Calculated properties

* α-Si3N4, C(Si), on the 6c site with 4 N neighbours at a mean 1.74 Å: DD-RSH-CAM displacement of C from the lattice site in charge state +1 0.63 Å